Calculated properties

3C-carborundum (space group F-43m), O$_\text{i}$, neutral, 1e20 defects/cm³
functional: HSE06 (partly with r²SCAN force constants) + T-matrix and Boltzmann transport
remark: the same calculation in r2SCAN missed its lab check; from a small supercell, whose images affect the defect strongly; rough, as an atom is too loosely held to be harmonic
phonon thermal conductivity at 300 K including only the defect's force-constant perturbation and not its mass: 220 W/m·K

α-aluminum(III) oxide, Re$_\text{Al}$, charge +1, 3 unpaired electrons, no free-carrier scattering, 1e20 defects/cm³, averaged over directions
functional: PBEsol (partly with r²SCAN force constants) + T-matrix and Boltzmann transport
remark: the same calculation in r2SCAN missed its lab check on dopants that give free carriers; the defect's scattering is probably a little low; leaves out scattering by the defect's spin or reorientation; may not be converged in the phonon mesh
κ$_L$ (300 K, defect IFC perturbation only): 33.2 W/m·K